At the r2SCAN+rVV10 level, germanium-silicon-phosphorus-selenium glass (16 at.% Ge, 11 at.% Si, 6 at.% P and 67 at.% Se) (remark: a learned potential made the glass) shows an optical dielectric constant of 5.53 and an ε_s of 7.24.
At the r2SCAN+rVV10 level, germanium-tellurium-selenium glass (32 at.% Ge, 40 at.% Te and 28 at.% Se) (remark: a learned potential made the glass) shows an optical dielectric constant of 11.4 and an ε_s of 18.7.
At the r2SCAN+rVV10 level, Si26.4Ca16.9O31.2N25.6 glass (remark: a learned potential made the glass) shows an optical dielectric constant of 3.29 and an ε_s of 10.2.
According to r2SCAN+rVV10, indium-germanium-tellurium-selenium glass (14 at.% In, 29 at.% Ge, 17 at.% Te and 40 at.% Se) (remark: a learned potential made the glass) has an optical dielectric constant of 10.9 and an ε_s of 21.7.